Computed values

FrPbCl3 (#127) was studied in r2SCAN+rVV10, where its formation energy equals -1.80 eV/atom.
Y2Sc2In2O (#139) was studied in r²SCAN, where its formation energy equals -1.37 eV/atom.